First-principles data

Compound	Case	Functional	Remark	Isotropic hyperfine constant a_iso of ¹³⁹La [MHz]	b(¹³⁹La) (A∥ = a_iso + 2b) [MHz]
A-La2O3	yttrium-vacancy pair (Y(La)–V(O)), charge +1, spin 1/2, on the O site with 6 La at a mean 2.73 Å, about Cs symmetry, nucleus: La with 6 O at 2.31 to 2.76 Å, 3.89 Å from the atom with the most spin, mean of 2 alike	PBEsol on HSE06 geometries	the isotropic part lacks core polarization	135	18.8